Computed values

[r²SCAN+rVV10] NiAs-type rhodium monotelluride, (11-20) facet: work function = 4.66 eV
[DFT-r2SCAN] cubic AgS32Y16Zn7 (P-43m, cubic), (100) facet: work function = 5.79 eV
[DFT-r2SCAN] monoclinic Ni2YZr (P2_1/m, monoclinic), (001) facet, no spin: work function = 2.35 eV
[DFT-r2SCAN] orthorhombic N2OZr6 (Pnnm, orthorhombic), (103) facet: work function = 3.16 eV
[DFT-r2SCAN] monoclinic CuTe3ZnZr (C2/m, monoclinic), (100) facet: work function = 4.31 eV
[DFT-r2SCAN] LaScPt2Ge2 (P-3m1), (01-13) surface: work function = 3.20 eV
[DFT-r2SCAN] orthorhombic S3Sc5 (Pnma, orthorhombic), (011) facet: work function = 3.21 eV
[DFT-r2SCAN] cubic AuGaLi2 (F-43m, cubic), (210) facet: work function = 3.49 eV